Within hybrid DFT (HSE06), Ga(OH)2F (Cc) is found to have a calculated minimum direct band gap of 5.76 eV and a calculated electronic band gap Eg with SOC included of 5.76 eV.

Within DFT (r2SCAN), the (001) surface of TbFeSi2 (P21/m) is found to have a work function φ of 4.55 eV.

CoNiBeSi (F-43m) was studied in BEEF-vdW, where its atomic volume equals 10.0 A^3/atom.

BeF₅Ge₃N₃ (P3̄1m) was studied in DD-RSH-CAM with spin-orbit coupling, where its calculated bandgap energy equals 3.91 eV.

Within DFT (r2SCAN), BaCePd₂ (Pmmn) is found to have an atomic volume of 27.9 A^3/atom.

H₃NiTh (Cmcm) was studied in DFT (r2SCAN), where its E_f equals -0.49 eV per atom.

Within DFT (r2SCAN), Re₂Ta (I4/mmm) is found to have an E_f of -0.17 eV per atom.

Within the study of a defect (r2SCAN+rVV10, against HSE06's band edges), selenium replacing bromine in cuprous aluminum tetrabromide (CuAlBr₄) (P4̄2c) is found to have a peak position of the acceptor luminescence band of 1.85 eV and a ΔHf of the defect at EF = E_VBM + Eg/2 in its most favorable growth limit of 0.94 eV.

Within hybrid DFT (HSE06), GaAl2As3 (Pbca) is found to have a calculated bandgap energy of 1.92 eV.

Within r2SCAN+rVV10, CdMgSb₂Sr₃Te₂(113) (P2/m) is found to have an ionisation energy of 4.26 eV.

Within DFT (r2SCAN), BeMg₉(010) (Pmmn) (remark: on (010), next to Be) is found to have an Ea(H₂(g) dissociative adsorption, r2SCAN) of 0.44 eV and a H₂ dissociation TS energy (r2SCAN) of 0.44 eV.

Within r2SCAN+rVV10, Mg₂O₃Zn (Pnma) is found to have an atomic volume of 9.3 A^3/atom.

Within DFT (r2SCAN), tetragonal holmium digermanate is found to have an atomic volume of 12.9 A^3/atom.

Within DFT (r2SCAN), Lu₉N₂₀Zr₁₀(0001) (R3̄m) is found to have a surface energy γ of 0.55 J/m².

BiMn₂O₆Tl (R3) was studied in r2SCAN+rVV10, where its calculated bandgap energy equals 1.68 eV.

Within r2SCAN+rVV10, sodium orthothiostannate (Na₄SnS₄) (P4̄2₁c) is found to have a shear modulus of 12 GPa and a Young's modulus (Y) of 32 GPa.

In experiments on Sb2O3 (Fd-3m), the formation enthalpy is -721 kJ/mol (β, cubic). Within DFT (r2SCAN), Sb2O3 (Fd-3m) is found to have an E_f of -1.41 eV per atom.

IrNi₃Y₃(145̄0) (R3̄) (ISPIN = 1) was studied in DFT (r2SCAN), where its surface energy γ equals 1.30 J/m².

BaC₁₂O₆Ti₁₅ (P3̄1m) was studied in DFT (r2SCAN), where its surface energy of the most stable facet and termination equals 0.79 J/m² and its WF of the most easily formed facet in its most stable termination equals 1.27 eV.

Within DFT (r2SCAN), ordered ZrW₁.₂₅Mo₀.₇₅(022̄1) (R3̄m) is found to have a surface energy γ of 3.10 J/m².

Al₂CoNi (Fm3̄m) was studied in DFT (r2SCAN), where its total magnetic moment per atom equals 0.30 Bohr magnetons per atom.

Within DFT (r2SCAN), W2Mo3Si3 (I4/m) is found to have a density of 10.80 g cm⁻³, an energy relative to competing phases of 19 meV atom⁻¹, a cohesive energy of the solid of 6.16 eV per atom and a N(EF) of 0.46 per eV per atom.

Within r2SCAN+rVV10, ordered MgSe₀.₅S₁.₅(010) (P2₁) is found to have a surface energy γ of 0.59 J/m².

AgF₄OV (P2₁/c) was studied in DFT (r2SCAN), where its atomic volume equals 13.0 A^3/atom.